When Te on S's site in free-standing monolayer 1T-HfS2 is calculated with hybrid DFT (HSE06) (remark: not checked against measurements), the formation energy when neutral (from solid Te and α-S) is 1.21 eV.
We ran hybrid DFT (HSE06) on dangling bond on a silicon atom with two Si and one O nearest neighbors, in the vicinity of the interface of the Si(001)/SiO₂/HfO₂ stack (0.6 Å into the Si from interface 1, the upper (001) face of Si against SiO2, total charge +1, reaction: Si-H + H in a bond of the channel → bare Si + H2) (remark: one path at one site in one model; the reactants have a lower arrangement; this method missed its lab check) and found that its forward barrier is 0.91 eV and its reaction energy (final less initial state) is 0.19 eV.
We ran rev-vdW-DF2 on the reaction Al(C2H5)2(EtCp)* → Al(C2H5)2* + (EtCp)* on Al/Co-terminated CoAl(110) (remark: this method missed its lab check) and found that its activation barrier from the adsorbed reactant is 0.60 eV and its energy of the transition state relative to the gas-phase reactant is -2.47 eV.
When a Si atom (in H5NSi3; bonded to 2 H and N, and to 3 Co of the surface; one of 2 alike) of reacted trisilylamine (split into H8NSi3 (on Co) and H (on Co)) on bare Co(0001) (coverage 1.19 per nm²) is calculated with PBEsol ΔSCF on r2SCAN+rVV10 geometries (remark: not checked against measurements; other products may be lower), the core-level Si 2p3/2 binding-energy shift (relative to Si bonded to 3 H and N in gaseous SiH3(NSi2H6), after adding the adsorbate-free surface's work function) is -1.91 eV.
We ran hybrid DFT (HSE06) on O on C's site in 4H-SiC (space group P63mc) (4H polytype, charge +1, spin 1/2, on the hexagonal site of C, about Cs symmetry, nucleus: Si with 4 C at 1.87 to 1.89 Å, 2.89 Å from the atom with the most spin) (remark: the isotropic part lacks core polarization) and found that its isotropic ²⁹Si hyperfine coupling a is -22.9 MHz and its axial ²⁹Si hyperfine coupling b (A∥ = a + 2b) is -1.95 MHz.
We ran ωB97M-V//r2SCAN+rVV10 on MeSH adsorbed on amorphous HfO2 with 6.7 OH per nm² (coverage 0.84 per nm², intact) (remark: not checked against measurements; one small patch, and a learned potential made the glass) and found that its adsorption energy (negative if bound) is -0.89 eV.
When an O vacancy holding one H (charge 0; as H on metal; the missing O was bonded to 3 Ga; nearest metals Ga at 1.7 Å, Ga at 1.8 Å, Ga at 2.1 Å, Ga at 3.4 Å and Ga at 3.4 Å) in a-Ga₂O₃ is calculated with HSE06 on r2SCAN geometries (remark: not checked against measurements; a learned potential made the glass; this form is never the stable one in HSE06), the standard deviation of the whole ESR pattern from In, Ga and H hyperfine splittings is 103.7 mT, the standard deviation of the whole ESR pattern from In, Ga and H hyperfine splittings (without the nucleus that adds most) is 27.5 mT and the participation ratio of the spin (as a share of a cell of about 180 atoms) is 0.034.
We ran r2SCAN+rVV10//rev-vdW-DF2 on the reaction Co(CO)4(g) + SiH3CH3(g) → CoSi(s) + 4 CO(g) + 3/2 H2(g) + CH3(g) (remark: this method missed its lab check, putting depositions too far uphill) and found that its electronic reaction energy is 3.34 eV, its reaction free energy with each gas at 1 bar (200 °C) is 0.29 eV, its reaction free energy with each gas at 1 bar (300 °C) is -0.28 eV and its reaction free energy with each gas at 1 bar (400 °C) is -0.84 eV.
We ran DFT (LDA) on a bilayer of MoSSe (S-Mo-Se from the bottom) in AbA BaB stacking (sites lettered from the bottom, anions in capitals) (remark: not checked against measurements) and found that its interlayer spacing between the facing atomic planes is 2.983 Å, its electrostatic potential step (vacuum above minus below) is 1318.3 mV, its interlayer shear mode of rigid layers is 22.4 cm-1 and its interlayer breathing mode of rigid layers is 35.8 cm-1.
When gaseous Ta(OMe)2⁻ (triplet, anion of: dimethoxotantalum) is calculated with PBE0-D3(BJ)//ωB97X-D3(BJ) (remark: the singlet is spin-contaminated, so the true gap is probably about twice this; a ground state's spin is unsure), the electronic energy of the singlet relative to the triplet is 0.23 eV.
We ran DFT (r2SCAN) on Cl occupying Ru sites at the coincidence-lattice interface of RuAl(110) against Si-terminated SiC(111) of the 3C polytype (one solute atom per 1.64 nm², matched at 13:20 surface cells, rotated by 16.1°, SiC strained by 0.8% and -1.3%) (remark: not checked against measurements; an idealized interface, with no sites tried inside the SiC; the host has moments that may be an artifact) and found that its segregation energy from a substitutional site in bulk RuAl (negative if bound) (most stable site) is -1.89 eV.
When an added chlorine atom in amorphous Ru₅₀Ta₅₀ (mean over cells) is calculated with DFT (r2SCAN) (remark: not checked against measurements; a site's energy may be too low, if the glass itself settled; an unconverged hop may be higher; a learned potential made the glass), the zero-point correction to the activation energy of diffusion is 0.00 eV.
When an O atom (bonded to 1 In and 2 Ga; 3.90 Å from the defect) at interstitial H (charge +1; as a hydroxyl; nearest metals In at 2.6 Å, In at 2.6 Å, In at 2.7 Å, Ga at 2.8 Å and In at 3.0 Å) in amorphous phase of In-Ga-Zn-O with 4:2:3 cation stoichiometry is calculated with LAK on r2SCAN geometries (remark: such values missed their lab check; a learned potential made the glass), the quadrupole coupling C_Q of ¹⁷O is 4.47 MHz.
We ran r2SCAN+rVV10 on a loss peak (mostly the O-H stretch of OH bonded to Ge) in the infrared difference spectrum (after less before, reacting groups only, field normal to the surface, 20 cm-1 line width) of the step O-H* + SiMe3(NMe2) → O-SiMe3* + HNMe2 on 2×1-reconstructed (100) face of germanium with each row consisting of identically oriented OH–Ge–Ge–H dimers (1.3 nm² cell) (remark: not checked against measurements; this method's intensities are noisy on Si and Ge, and weak ones by twofold or more; the product may have lower forms) and found that its infrared intensity lost (per cell, as that of one line of the same height) is 59 km/mol.
We ran optB88-vdW//rev-vdW-DF2 on the dissociation step *CCC → *C2 + *C on the Al-terminated (110) facet of Al₃Ti (remark: the same calculation in rev-vdW-DF2 missed its lab check; the surface itself rearranges; the barrier may be too low, as DFT didn't follow the whole path) and found that its activation barrier from the adsorbed reactant is 2.35 eV.
When Mo(C6H6) adsorbed on Mo(110) is calculated with rev-vdW-DF2 (remark: this method missed its lab check), the formation energy (against Mo(s), CH4(g) and H2(g)) is 4.95 eV.
When a Hf₀.₅Zr₀.₅O₂/SiO₂/Si(001) stack (interface 1, the upper (001) face of Si against SiO2) is calculated with TASK (remark: one small model of the interface; the same calculation in HSE06 missed its lab check), the valence band offset (VBM of Si less that of amorphous SiO2) is 3.74 eV and the conduction band offset (CBM of amorphous SiO2 less that of Si) is 3.75 eV.
We ran r2SCAN+rVV10 on N₂ adsorbed on silanol-terminated α-cristobalite SiO₂(101), 4.9 single (non-geminal) silanols per nm² (coverage 0.61 per nm², intact) and found that its shortest nonbonded distance from adsorbate N to surface H is 2.44 Å and its largest change in N-N bond length on adsorption is 0.000 Å.
When Ta(NH)Cl2 adsorbed on N-terminated ε-TaN(10-11) is calculated with rev-vdW-DF2 (remark: this method missed its lab check; some starts fell apart, so it may be short-lived), the formation energy (against Ta(s), HCl(g), NH3(g) and H2(g)) is -5.67 eV.
When Hf-substituted anatase TiO₂ (4 Hf on Ti sites per 8 formula units) (one quasi-random cell, stress-free, space group P21, the ideal anatase cell's axes a ≤ b, single domain at 0 K and fixed strain) is calculated with DFT-PBEsol (remark: the same calculation in r2SCAN+rVV10 missed its lab check; seems to include a switch that may be irreversible; the cell is polar, so this may be a frozen ferroelectric's response), the permittivity between fields of ±1 MV/cm (along b) is 87.4, the polarization induced by 1 MV/cm (along b, in the stiffer sense) is 3.29 μC/cm², the energy density stored at 1 MV/cm (along b, in the stiffer sense) is 1.52 J/cm³, the polarization induced by 1 MV/cm (along b, in the softer sense) is 12.00 μC/cm² and the energy density stored at 1 MV/cm (along b, in the softer sense) is 2.14 J/cm³.
We ran LAK on r2SCAN geometries on interstitial H (charge 0; as H on metal; nearest metals Zn at 1.8 Å, Zn at 2.1 Å, In at 2.6 Å, Zn at 2.8 Å and In at 3.1 Å) in amorphous InGaZnO4 (cooled at 3 K/ps) (remark: not checked against measurements; a learned potential made the glass; the structure isn't a minimum in HSE06; this form is never the stable one in HSE06) and found that its standard deviation of the whole ESR pattern from In, Ga and H hyperfine splittings is 20.6 mT, its standard deviation of the whole ESR pattern from In, Ga and H hyperfine splittings (without the nucleus that adds most) is 8.2 mT and its participation ratio of the spin (as a share of a cell of about 170 atoms) is 0.034.
We ran ωB97X-D3(BJ) on gaseous BeMe⁺ (singlet, cation of: methylberyllium) and found that its Hirshfeld charge on the Be atom is 0.95 e and its Hirshfeld charge on the methyl ligand is 0.04 e.
When splitting of chemisorbed CHNH₂ into adsorbed CNH₂ and a hydrogen adatom on Si-terminated NiSi₂(111) is calculated with optB88-vdW//rev-vdW-DF2 (remark: not checked against measurements), the reaction energy (each species adsorbed separately) is 0.67 eV.
When a 4-layer MoS₂ van der Waals homostructure in AbA-CaC-AcA-CaC registry (sites lettered from the bottom, anions in capitals) is calculated with r2SCAN+rVV10 (remark: not checked against measurements), the share of the conduction band minimum on layer 1 from the bottom is 8 %, the share of the conduction band minimum on layer 2 from the bottom is 33 %, the share of the conduction band minimum on layer 3 from the bottom is 42 % and the share of the conduction band minimum on layer 4 from the bottom is 17 %.
When molecular O₂ trapped interstitially in an amorphous In/Ga/Zn oxide, In:Ga:Zn = 1:4:1 (at a site beside a void where it rests at charge 0 as a triplet O2 molecule, with O bonded to no metal, and O bonded to In at 2.62 Å, Fermi level at the conduction band minimum, against O2 gas) is calculated with hybrid DFT (HSE06) (remark: a learned potential made the glass; not checked against measurements, and a related check on crystals missed; without dispersion; one site in one model), the formation energy (charge -1) is 0.42 eV and the formation energy (charge -2) is -0.41 eV.
When an interstitial vanadium atom in diamond cubic Si (charge +2, 3 unpaired electrons, no free-carrier scattering) is calculated with PBEsol (partly with r2SCAN force constants) + T-matrix and Boltzmann transport (remark: the same calculation in r2SCAN missed its lab check on dopants that give free carriers; leaves out scattering by the defect's spin or reorientation), the threshold defect concentration (lowering the lattice thermal conductivity at 300 K by 10%) is 1.5e+19 cm⁻³ and the threshold defect concentration (lowering the lattice thermal conductivity at 300 K by 50%) is 2.2e+20 cm⁻³.
When an interstitial Pt atom (Ptᵢ) in alpha-Si₃N₄ is calculated with DD-RSH-CAM (remark: a lower state may be missing; this method missed its lab check on levels), the zero phonon line (electron capture at charge +1) is 4.32 eV, the relaxation energy (electron capture at charge +1) is 1.02 eV, the mean phonon energy (electron capture at charge +1) is 70 meV, the classical barrier to nonradiative capture (electron capture at charge +1) is 2.65 eV, the emission peak if radiative (electron capture at charge +1) is 3.30 eV and the emission width at 300 K (electron capture at charge +1) is 0.67 eV.
We ran PBE0-D3(BJ) on gaseous WBr4 and found that its W-Br distance (centre to ligand) is 2.378 Å, its intrinsic atomic orbital charge on the central W is 0.96 e and its Bader charge on the central W is 1.73 e.
When the Si-terminated Mo₃Si(110) slab with Pt substituted at one Si site 3.2 Å below the surface is calculated with rev-vdW-DF2, the height of Pt above the clean surface's top atoms is -3.20 Å, the displacement of Pt from the lattice site is 0.03 Å, the distance from Pt to the nearest Mo is 2.69 Å, the Bader charge of Pt is -1.24 e and the largest displacement of a host atom is 0.07 Å.
We ran r2SCAN+rVV10 on TiO₂ in the rutile structure with Ti partially replaced by La and Sb (1 and 1, respectively, in 8 formula units) (lowest arrangement found, stress-free, space group C2) (remark: not checked against measurements; the rutile cell is partly reconstructed; functionals give different forms of the rutile cell) and found that its share of O in the valence band edge is 0.98, its share of Ti in the conduction band edge is 0.92 and its share of O in the conduction band edge is 0.06.
We ran PBE0-D3(BJ)/SMD//B3LYP-D4 on the aqueous cleavage of the Sb-O bond of Sb(OH)2-OSb(OH)2 (a cluster model of the native oxide of a III-V compound of Sb) by HCl (3 further explicit waters, etchant at 1 mol/L, its parts already together, associative path) (remark: this method missed its lab check) and found that its Gibbs energy of the reactant complex relative to the separated reactants (25 °C) is -4.4 kJ/mol, its Gibbs energy of the first intermediate relative to the separated reactants (adduct, 25 °C) is 2.1 kJ/mol, its Gibbs energy of the second transition state relative to the separated reactants (H transfer, 25 °C) is 3.7 kJ/mol, its Gibbs energy of the second intermediate relative to the separated reactants (adduct, 25 °C) is -13.3 kJ/mol and its Gibbs energy of the product complex relative to the separated reactants (25 °C) is -8.4 kJ/mol.
When an In atom (bonded to 6 O; 3.91 Å from the defect) at an O vacancy holding one H (charge +1; as H on metal; the missing O was bonded to 3 Ga; nearest metals Ga at 1.8 Å, Ga at 1.8 Å, Ga at 2.2 Å, Ga at 3.5 Å and Ga at 3.9 Å) in amorphous In-Ga oxide (In:Ga = 1:5) is calculated with LAK on r2SCAN geometries (remark: such values missed their lab check, which had only other elements; a learned potential made the glass; the sign means little, as η is near 1), the quadrupole coupling C_Q of ¹¹⁵In is 122 MHz.